Calculated properties

| Crystal | Symmetry | Case | Functional | Result |
|---|---|---|---|---|
| GeBi2Te4 | R3m | -3% biaxial strain in the (0001) plane | GFN1-xTB (tight binding) | strain energy 9.401 meV atom⁻¹; direction-averaged in-plane stress σ_ip (positive for tension) -1.795 GPa |
| CoPtAl2 | P3m1 | - | PBEsol | volume 13.9 Å3/atom |
| Na4SnO3 | Cc | (100) in-plane biaxial strain of -2.4% | GLLB-SC | CBM effective mass 1.46 m_e |
| A-type Pr2O3 | P-3m1 | -4.5% uniaxial strain along [1-100], other dimensions held | PBE | magnetic moment per atom 0.80 μ_B/atom |